Simulation summary

| compound | space group | system | method | result | experiment |
|---|---|---|---|---|---|
| TlCrO₂ | R3̄m | - | DFT (PBEsol) | density 8.74 g/cm³; states at Fermi level 0.57 per eV per atom | - |
| NaCrTiO4 | P21/m | - | r²SCAN+U | net moment 0.00 μB per atom | - |
| Li3CrMnP2 | Pmm2 | - | DFT (r2SCAN) | volume 14.4 Å³ per atom | - |
| CoWN₂ | P6₃/mmc | - | DFT (r2SCAN) | density 11.63 g/cm³; cohesive energy 5.80 eV/atom; states at Fermi level 0.035 per eV per atom | - |
| LaScSe₃ | Pnma | - | r²SCANh | calculated least direct gap 2.26 eV; density 5.40 g/cm³; energy above competing phases -10 meV/atom | - |
| LaThTaO₆ | C2 | - | DFT (r2SCAN) | calculated band gap 4.41 eV | - |
| KNaO | P-1 | - | DFT (r2SCAN) | energy of formation -1.22 eV per atom | - |
| K₂Cu₂TiS₄ | P4₂/mcm | - | r²SCAN+rVV10 | volume 21.4 Å³ per atom | - |
| AcAlF₆ | R3̄m | - | r²SCAN+rVV10 | energy of formation -4.27 eV per atom | - |
| LiAgBi2Se4 | P-3m1 | - | r²SCAN+rVV10 | net moment 0.00 μB per atom | - |
| Rb4MnSe3 | P63/mmc | - | DFT (r2SCAN) | energy of formation -1.14 eV per atom | - |
| BaS₂O₇ | P1̄ | gap: HSE06, wavelength: 589, thickness: 500 | r²SCAN with independent particles and HSE06's gap, at 589 nm | refractive index at 589 nm, if that lies below the direct gap 1.52; birefringence at 589 nm, if that lies below the direct gap 0.017 | - |
| Na₄CuMn₅O₁₀ | P1̄ | - | DFT (r2SCAN) | largest atomic moment 3.25 μB; lead of parallel spins over the best other order -69.3 meV per magnetic atom | - |
| TaRuSb | F4̄3m | - | hybrid DFT (HSE06) | calculated least direct gap 2.59 eV | - |
| LaFe₄Si₃O₁₂ | R3̄ | - | r²SCAN+U | volume 9.4 Å³ per atom | - |
| TlAuCl4 | C2/c | - | r²SCAN+rVV10 | energy of formation -0.79 eV per atom | - |
| AgBiTe2 | Fd-3m | no spin | DFT (r2SCAN) | calculated least direct gap 0.97 eV | AgBiTe2 (rocksalt (B1), Fm-3m): band gap = 0.3 eV |
| Na₃AuO₃ | P4₂/mnm | - | DD-r²SCANH with spin-orbit coupling | calculated band gap 4.96 eV | - |
| U₂IrC₂ | I4/mmm | - | DFT (PBE) | net moment 0.00 μB per atom | - |
| La₂Au₂ZnGe | Pmmn | spin polarization neglected | DFT (r2SCAN) | bulk modulus 80 GPa | - |
| Li3AsO4 | I-42m | - | hybrid DFT (HSE06) | calculated least direct gap 6.67 eV | - |
| CuP₂O₆ | C2/c | - | DFT (r2SCAN) | volume 12.3 Å³ per atom | - |
| Cs₃TlF₆ | Fm3̄m | - | hybrid DFT (HSE06) | net moment 0.00 μB per atom | - |
| BaRu₂Ge₂ | I4/mmm | spin polarization neglected | DFT (r2SCAN) | calculated band gap 0.00 eV | - |